Computed values

InO3Sc (space group P6_3/mmc) / DFT (PBEsol) (remark: doubtful) / directional harmonic mean hole mass ⟨1/m_h*⟩⁻¹: 0.691 m0
AlInN8Sc6 (space group C2/m) / DFT-LDA / directional harmonic mean hole mass ⟨1/m_h*⟩⁻¹: 0.345 m0
GaO6TaTi (space group P4_2nm), at 7.5 GPa / GLLB-SC / directional harmonic mean hole mass ⟨1/m_h*⟩⁻¹: 1.987 m0
O4SiSn (space group Cc), -1.2% uniaxial strain along [010] / DFT (PBEsol) (remark: doubtful) / directional harmonic mean hole mass ⟨1/m_h*⟩⁻¹: 3.763 m0
TiSiC2 (space group R3m), +0.8% uniaxial strain along [0001] / DFT (PBE) / directional harmonic mean hole mass ⟨1/m_h*⟩⁻¹: 1.456 m0 / strain energy: 0.735 meV per atom / σ_uniaxial (tensile > 0): 2.550 GPa
GeO8Si3 (space group Pmmm), -1.5% uniaxial strain along [001], other dimensions held / DFT (PBE) / directional harmonic mean hole mass ⟨1/m_h*⟩⁻¹: 1.293 m0 / strain energy: 3.138 meV per atom / σ_uniaxial (tensile > 0): -8.107 GPa
GeN4Si2 (space group P2_1/m), +1% uniaxial strain along [010] / DFT (PBEsol) / directional harmonic mean hole mass ⟨1/m_h*⟩⁻¹: 1.085 m0 / strain energy: 1.514 meV per atom / σ_uniaxial (tensile > 0): 4.339 GPa
Ga5N6Y (space group P-3m1) / rSCAN / directional harmonic mean hole mass ⟨1/m_h*⟩⁻¹: 0.987 m0
GeHf5N8 (space group Pm) / revPBE (remark: doubtful) / directional harmonic mean hole mass ⟨1/m_h*⟩⁻¹: 1.743 m0
stishovite (SiO2) (space group P42/mnm) / DFT (PBEsol) / directional harmonic mean hole mass ⟨1/m_h*⟩⁻¹: 1.227 m0
lead bromide (space group P4_2/mnm) / LAK / directional harmonic mean hole mass ⟨1/m_h*⟩⁻¹: 1.298 m0
P2Sr2Zn (space group Ibam) / mBJ / directional harmonic mean hole mass ⟨1/m_h*⟩⁻¹: 0.512 m0
GaIn3Se4 (space group P3m1) / PBEsol+D3(BJ) (remark: doubtful: the gap is so narrow that the bands may be inverted) / directional harmonic mean hole mass ⟨1/m_h*⟩⁻¹: 0.092 m0
Sb3ScSe3Te3 (space group Cm), at 2 GPa / DFT (PBE) (remark: doubtful) / directional harmonic mean hole mass ⟨1/m_h*⟩⁻¹: 0.217 m0
B4Co3LaO12 (space group R32), +3% biaxial strain in the (0001) plane / LDA+U / directional harmonic mean hole mass ⟨1/m_h*⟩⁻¹: 2.196 m0 / strain energy: 21.60 meV per atom / mean biaxial stress (tension positive): 13.05 GPa
tantalum pentoxide (space group Cmmm), -1% biaxial strain in the (100) plane / GLLB-SC / directional harmonic mean hole mass ⟨1/m_h*⟩⁻¹: 2.828 m0
Pb2ZrTiO6 (space group Amm2) / DFT (r2SCAN) / directional harmonic mean hole mass ⟨1/m_h*⟩⁻¹: 0.593 m0
14H-silicon carbide, +1% biaxial strain in the (10-10) plane / GFN1-xTB (tight binding) / directional harmonic mean hole mass ⟨1/m_h*⟩⁻¹: 1.032 m0; vs experimental value: unstrained SiC (alpha, wurtzite, P63mc): hole mass 1 m_e (300 K)
CaO2Sn (space group P4mm) / optB88-vdW / directional harmonic mean hole mass ⟨1/m_h*⟩⁻¹: 1.238 m0
paraelectric antimony sulfoiodide (space group Pnma), -1.2% uniaxial strain along [010] / rev-vdW-DF2 (remark: doubtful) / directional harmonic mean hole mass ⟨1/m_h*⟩⁻¹: 0.562 m0
In3AlN4 (space group Pm) / DFT (r2SCAN) / directional harmonic mean hole mass ⟨1/m_h*⟩⁻¹: 0.283 m0
Mg2O6SiSn (space group R3) / DFT (r2SCAN) (remark: doubtful) / directional harmonic mean hole mass ⟨1/m_h*⟩⁻¹: 2.061 m0
Tl2TeI6 (space group Fm-3m) / DFT (PBEsol) (remark: doubtful) / directional harmonic mean hole mass ⟨1/m_h*⟩⁻¹: 0.703 m0
TiOF2 (space group P4/mmm) / DFT-LDA / directional harmonic mean hole mass ⟨1/m_h*⟩⁻¹: 0.556 m0
PtS4Sn (space group P-3m1) / PBE+D3(BJ) / directional harmonic mean hole mass ⟨1/m_h*⟩⁻¹: 1.317 m0 / shear modulus (VRH average): 28.99 GPa / VRH-averaged elastic modulus E: 71.58 GPa / elastic modulus C11: 165.1 GPa / elastic modulus C12: 47.36 GPa
InKSe2 (space group I-42d) / DFT (PBE) / directional harmonic mean hole mass ⟨1/m_h*⟩⁻¹: 0.660 m0
TiO2-II (space group Pbcn), +1.6% uniaxial strain along [001], other dimensions held / LAK / directional harmonic mean hole mass ⟨1/m_h*⟩⁻¹: 1.494 m0 / strain energy: 2.495 meV per atom / σ_uniaxial (tensile > 0): 6.160 GPa; vs experimental value: unstrained TiO2 (anatase, I41/amd): hole mass 0.8 m_e
KTaO3 (space group Pm-3m), -3.6% biaxial strain in the (001) plane, other dimensions held / DFT (PBEsol) (remark: doubtful) / directional harmonic mean hole mass ⟨1/m_h*⟩⁻¹: 1.375 m0
Bi4GeTe7 (space group P-3m1), +2.4% uniaxial strain along [11-20] / rev-vdW-DF2 / directional harmonic mean hole mass ⟨1/m_h*⟩⁻¹: 0.081 m0 / strain energy: 2.826 meV per atom / σ_uniaxial (tensile > 0): 1.145 GPa
LiNbO3-type ZnSnO3 (space group R3c) / DFT (PBEsol) / directional harmonic mean hole mass ⟨1/m_h*⟩⁻¹: 2.207 m0
AlIn3O6 (space group R3), +1.6% biaxial strain in the (0001) plane, other dimensions held / DFT (PBEsol) (remark: doubtful) / directional harmonic mean hole mass ⟨1/m_h*⟩⁻¹: 2.593 m0
Al5N6Sc (space group C2/m), -1% uniaxial strain along [010] / mBJ / directional harmonic mean hole mass ⟨1/m_h*⟩⁻¹: 0.620 m0